Formula	Case	Functional	Remark	Result
HfO2(-111) (monoclinic, hydroxylated, 2.3 terminal OH + 2.3 bridging OH + 2.3 H2O per nm²)	N atom (in C8H26N4Zr; bonded to H, 2 C and Zr; donating an H bond to O; one of 2 alike) of reacted Zr(NMe2)4 (turned into C8H26N4Zr (with H2 from the slab, on O)), 0.76 nm⁻² coverage	PBEsol ΔSCF on r2SCAN+rVV10 geometries	its lab check passed, but had no case like this; other products may be lower	core-level N 1s binding energy (from the vacuum level of the adsorbate-free surface, calibrated to one measured line) 404.70 eV
pristine TiN(100)	N atom (bonded to 2 C and Sn, and to Ti of the surface) of intact adsorbed Sn(NMe2)4, 0.86 nm⁻² coverage	r2SCAN ΔSCF on r2SCAN+rVV10 geometries	its lab check passed, but had no case like this; at best metastable, as a reacted form is lower	core-level N 1s binding energy (from the Fermi level, calibrated to one measured line) 399.72 eV; core-level N 1s binding-energy shift (relative to the substrate's own line) 2.50 eV; initial-state part of the N 1s shift (relative to the substrate's own line) 1.83 eV; final-state (screening) part of the N 1s shift (relative to the substrate's own line) 0.67 eV
amorphous Si3N4 with 4.3 F and 4.3 NH per nm²	surface N atom (bonded to N and 2 Si; 3.3 Å below the adsorbate-free surface's top heavy atom) beside adsorbed atomic O, coverage 0.86 per nm²	r2SCAN ΔSCF on r2SCAN+rVV10 geometries	its lab check passed, but had no case like this; one small patch, and a learned potential made the glass; the surface is metastable, as it has a lower form; a bond of the surface opens	core-level N 1s binding energy (from the vacuum level of the adsorbate-free surface, calibrated to one measured line) 404.08 eV; core-level N 1s binding-energy shift (relative to the substrate's own line) 1.26 eV; initial-state part of the N 1s shift (relative to the substrate's own line) 1.17 eV; final-state (screening) part of the N 1s shift (relative to the substrate's own line) 0.09 eV